According to r²SCAN, WRuIr2O8 [Cmm2] ([100] axis strained uniaxially by +2%) has a maximum first-shell bond length around ruthenium of 2.042 Å.

According to rVV10, Mn4Co3Ni [I4/mmm] has a ΔHf of 0.0 eV per atom.

At the r²SCAN level, Fe3Ge [Pm-3m] (+3% biaxial strain in the (001) plane, other dimensions held) (remark: doubtful) shows a ΔE vs. the undeformed cell of 23.14 meV per atom.

At the r2SCAN+rVV10 level, C3H3N7S3 [P-1] (at 1.5 GPa) (remark: doubtful) shows a conduction-band effective mass of 1.05 m_0.

At the PET-OMat-S (machine-learned potential) level, Zr4Ir2Co [R-3m] (+2% (0001) biaxial strain) shows a ΔE vs. the undeformed cell of 7.424 meV per atom and an average in-plane normal stress (+ tensile, − compressive) of 3.213 GPa.

According to PBEsol, Ni2Fe [P2/m] has an atomic volume of 11 Å³/atom.

According to r2SCAN+rVV10, Hf2Ni2AlAs [I-42d] (-1% uniaxial strain along [001]) (remark: doubtful) has a conduction-band effective mass of 0.65 m_0.

At the r²SCAN level, Hf2Nb2B3 [C2/m] shows an atomic volume of 15 Å³/atom.

According to rVV10, bis(methylammonium) hexafluorosilicate [C2/c] (at 3 GPa) has a lowest zone-center optical phonon frequency (negative if imaginary) of 55.92 cm-1.

According to PET-OMat-S (machine-learned potential), Ni2AgCu5 [C2/m] has an atomic volume of 12 Å³/atom.

At the LAK level, ScSb2O4Cl [P4/mmm] shows a ΔHf of -2.2 eV per atom.

At the MACE-MPA-0 (machine-learned potential) level, TaCuAgAl [F-43m] shows a lowest zone-center optical phonon frequency (negative if imaginary) of 116.0 cm-1.

According to PBEsol, a sheet of ZnIn2S4 (remark: doubtful) has an average in-plane Young's modulus of the sheet of 96.23 N/m.

According to GFN1-xTB (tight binding), Sn4CSi3 [Amm2] has an atomic volume of 23 Å³/atom.

At the r²SCAN level, CdSrCrSnO6 [F-43m] shows a near-EF spin polarization of 99.98 % and a maximum spin magnetic moment on a single atom of 2.071 Bohr magnetons.

At the HSE06 level, Zn2HfPbO6 [R3] (remark: doubtful: it includes the strain energy of another functional's geometry) shows a ΔHf of -1.9 eV per atom.